Simulation summary

Q: What does ωB97M-V without VV10//ωB97X-D3(BJ) give for gaseous PH2(NiPr2) (name: (diisopropylamino)phosphine) (remark: not checked against measurements)?
A: The average static electronic dipole polarizability is 16.4 Å^3.

Q: What does LDA on r2SCAN+rVV10 geometries give for an orthorhombic (Pca2_1) Hf0.5Zr0.5O2(001) ferroelectric capacitor with N-terminated TiN(111) electrodes at zero bias (8 cation planes thick, ordered alloy, rock-salt TiN strained to fit the film, abrupt single-domain model, polarization counted from cubic fluorite, with 1/2 O removed for each outermost cation at its top interface) (remark: not checked against measurements; an electrode reconstructed; such voltages were far off in lab checks, mostly with the wrong sign)?
A: The built-in bias from the top-minus-bottom electron barrier difference at zero electric displacement is -0.65 V.

Q: What does ωB97M-V/C-PCM//B3LYP-D4 give for H3O⁺-mediated hydrolytic cleavage of the Si-O linkage in SiH(CH3)2-OSiH3, a cluster model for a silylated oxide or low-k dielectric film, in water (3 further explicit waters, etchant at 1 mol/L, associative path) (remark: this method missed its lab check; probably too high, as the hydronium must stay beside the bond)?
A: The free energy of the pre-reaction complex with respect to the isolated reactants at 25 °C is 46.0 kJ/mol, the G(adduct intermediate) − G(separated reactants) at 25 °C is 81.3 kJ/mol and the Gibbs free energy of the product complex relative to the separated reactants at 25 °C is 57.1 kJ/mol.

Q: What does HSE06 give for the point defect Ce_Hf in HfZrO4 [Cmmm] (remark: not checked against measurements)?
A: The ZPL position for hole capture by a center of charge -1 is 3.35 eV, the E_rel (h⁺ capture at q = -1) is 1.14 eV, the ⟨ħω⟩ (h⁺ capture, initial q = -1) is 79 meV, the lower-bound estimate of the Huang–Rhys parameter S for hole trapping in charge state -1 is 14.4, the classical barrier for nonradiative hole capture in charge state -1 is 1.08 eV and the vertical emission energy for radiative hole capture by the -1 state is 2.21 eV.